[DFT-PBEsol] ordered Si0.5Ge0.5 (P63/mmc): formation energy = 0.27 eV/atom